Simulation summary

At the DFT (PBEsol) level, the band of the torsion of OH bonded to Si (mixed with the C-O stretch of O bonded to Al and C; Al-O stretch of O bonded to Al and C; the higher in wavenumber of 2 such; one mode per cell) at the reacting site after the step O-SiMe3* + AlMe2(OiPr) → O-AlMe(OiPr)* + SiMe4 (earlier: SiMe3(NMe2) binds at O-H and loses NMe2 as HNMe2) on OH-terminated α-cristobalite SiO2(101) with 4.9 single Si-OH groups per nm² (simulation cell of 1.6 nm²) (remark: not checked against measurements; the product may have lower forms) shows an infrared intensity (per cell, field normal to the surface) of 63 km/mol. According to r2SCAN+rVV10, the band of the Ge-H stretch of GeH bonded to three Si (one mode per cell) at the reacting site after the step H2O(g) → OH* + H* (at the two atoms of one dimer (bare Si and bare Ge)) on H/Si(001)-(2×1) (fully covered apart from the reacting sites) (simulation cell of 2.4 nm²) (remark: not checked against measurements; the product may have lower forms) has an infrared intensity (per cell, field normal to the surface) of 25 km/mol. According to rev-vdW-DF2, the band of the rock of CH3 bonded to Si (mixed with the bend of NH bonded to two Si; the 3rd highest in wavenumber of 3 such; one mode per cell) at the reacting site after the step N-H* + SiMe3Cl → N-SiMe3* + HCl on β-Si3N4(0001) with 6.0 NH2/nm² and 6.0 NH/nm² (simulation cell of 1.5 nm²) (remark: not checked against measurements; the product may have lower forms; less sure, as it couples to atoms that were held) has an infrared intensity (per cell, field normal to the surface) of 0.9 km/mol. At the DFT (PBEsol) level, the band of the scissor of CH2 bonded to C and Zn (one mode per cell) at the reacting site before the step O-H* + O-ZnEt* → (O)2Zn* + C2H6 (earlier: ZnEt2 binds at O-H and loses Et as C2H6) on InGaZnO4 (amorphous, surface OH: 6.9 nm⁻²) (simulation cell of 1.2 nm²) (remark: not checked against measurements; one small patch, and a learned potential made the glass) shows an infrared intensity (per cell, field normal to the surface) of 0.8 km/mol. According to rev-vdW-DF2, the band of the rock of CH3 bonded to Si (the 3rd highest in wavenumber of 3 such; one mode per cell) at the reacting site after the step O-H* + SiMe3Cl → O-SiMe3* + HCl on (-111) facet of monoclinic HfO2 hydroxylated to 2.3 terminal and 2.3 bridging OH sites per nm² (simulation cell of 1.3 nm²) (remark: not checked against measurements; the product may have lower forms) has an infrared intensity (per cell, field normal to the surface) of 0.0 km/mol. According to rev-vdW-DF2, the band of the bend of CH bonded to two C and two Mo (mixed with the C-C stretch of CH bonded to two C and two Mo; the 3rd highest in wavenumber of 7 such; 2 modes per cell) at the reacting site before the step C5H5* + H* → CpH (earlier: CpH dissociates at a bond to H) on bare molybdenum (110) substrate (simulation cell of 1.1 nm²) (remark: not checked against measurements) has an infrared intensity (per cell, field normal to the surface) of 0.2 km/mol. According to r2SCAN+rVV10, the band of the bend of CH bonded to two C and Pt (mixed with the C-C stretch of CH bonded to two C and Pt; the highest in wavenumber of 7 such; one mode per cell) at the reacting site after the step Pt(MeCp)Me3 → Pt(MeCp)Me2* + Me* on Ru(0001) covered by a quarter monolayer of hcp-hollow O in a (2×2) structure (simulation cell of 1.0 nm²) (remark: not checked against measurements; the product may have lower forms) has an infrared intensity (per cell, field normal to the surface) of 0.0 km/mol.